Ga6PN5 [P31m] (+0.5% isotropic strain within the (0001) plane) was studied in GFN1-xTB (tight binding), where its cell volume per atom equals 14.5 A^3/atom.
Hf2ZrNbN4 [Cmmm] was studied in PET-OMat-S (machine-learned potential), where its cell volume per atom equals 11.6 A^3/atom.
Within PET-OMAD-S (machine-learned potential), Ta2NbWCo12 [I4/mmm] (+1.6% isotropic strain within the (001) plane) is found to have a cell volume per atom of 11.6 A^3/atom.
Within GGA-PBEsol, Ti4Si3Ge [P2/m] is found to have a cell volume per atom of 14.5 A^3/atom.